Within HSE06 hybrid DFT, tetragonal phosphoryl nitride (I-4m2) is found to have a calculated E_g (direct) of 6.64 eV.

B5SeS4 (C2/m) was studied in DD-r2SCANH with spin-orbit coupling, where its calculated band gap equals 3.53 eV.

Within r2SCAN meta-GGA, Co3CuBe2Si2 (P-4m2) is found to have a site magnetic moment (max.) of 0.83 μ_B, a volume magnetization μ_0M of 0.28 T, an absolute value of the spin polarization at E_F of 31 % and an energy by which FM order is favored over the best competing order of 9 meV per magnetic atom.

Within HSE06 hybrid DFT, tetragonal Eu2ON (P4/mmm) is found to have a volume of 16.1 Å³ per atom.

monoclinic NdCuSe2 (P21/c) was studied in r2SCAN meta-GGA, where its formation enthalpy equals -1.46 eV atom⁻¹.

Within r2SCAN meta-GGA, Li3NbO4 (P-43m) is found to have a formation enthalpy of -2.58 eV atom⁻¹.

Within r2SCAN meta-GGA, Zr2NiAs (P21/m) is found to have an E_hull (compound itself excluded from the hull) of -15 meV atom⁻¹.

orthorhombic Cs2PdSe4 (Cmcm) was studied in r2SCAN+rVV10, where its theoretical density equals 5.19 g cm⁻³ and its cohesive energy per atom equals 3.24 eV atom⁻¹.

monoclinic dilithium octasulfide (C2) was studied in r2SCAN meta-GGA, where its formation enthalpy equals -0.38 eV atom⁻¹.

Within DFT (PBE), SrNi2P4 (Fddd) is found to have a theoretical density of 4.58 g cm⁻³, an E_hull (compound itself excluded from the hull) of -32 meV atom⁻¹, a cohesive energy per atom of 4.25 eV atom⁻¹ and a density of states at the Fermi level of 0.37 per eV per atom.

Within r2SCAN meta-GGA, NaWF7 (Cm) is found to have a volume of 14.0 Å³ per atom.

AgHg2AsS4 (Cm) was studied in r2SCAN+rVV10, where its volume equals 23.4 Å³ per atom.

orthorhombic KLu2F7 (Cmmm) was studied in DFT (PBE), where its net spin moment equals 0.00 Bohr magnetons per atom.

Within r2SCAN meta-GGA, Na2CdSe2 (Pbcn) is found to have a volume of 26.9 Å³ per atom.

Within r2SCAN+rVV10, orthorhombic thallium(I) metaphosphate (Pnma) is found to have a theoretical density of 5.90 g cm⁻³, an E_hull (compound itself excluded from the hull) of 14 meV atom⁻¹ and a cohesive energy per atom of 4.89 eV atom⁻¹.

cubic Sc3PbN (Pm-3m) was studied in DFT (PBE), where its net spin moment equals 0.00 Bohr magnetons per atom.

BaAu2Se2 (C2) was studied in r2SCAN+rVV10, where its volume equals 28.4 Å³ per atom.

monoclinic ruthenium diselenide (P21/m) was studied in r2SCAN meta-GGA, where its net spin moment equals 0.00 Bohr magnetons per atom.

Within AFQMC on cohesion (with the RPA's size correction), monoclinic Si2B2O7 (C2) is found to have a cohesive energy from auxiliary-field quantum Monte Carlo of 6.53 eV atom⁻¹ and a fraction of the cohesive energy due to electron correlation of 28 %.

Within r2SCAN meta-GGA, cubic NaCaAu (F-43m) is found to have a net spin moment of 0.00 Bohr magnetons per atom.

Within r2SCAN+U, monoclinic La2CoRhO6 (C2/m) is found to have a formation enthalpy of -2.51 eV atom⁻¹.

Within r2SCAN+rVV10, orthorhombic RbAlS2 (Fddd) is found to have a volume of 27.6 Å³ per atom.

Within HSE06 hybrid DFT, BaSrMo2O8 (P-3m1) is found to have a net spin moment of 0.00 Bohr magnetons per atom.

Within DFT (PBE), cubic chromium ditelluride (Fd-3m) is found to have a theoretical density of 6.29 g cm⁻³, an E_hull (compound itself excluded from the hull) of 21 meV atom⁻¹, a cohesive energy per atom of 3.15 eV atom⁻¹ and a density of states at the Fermi level of 0.63 per eV per atom.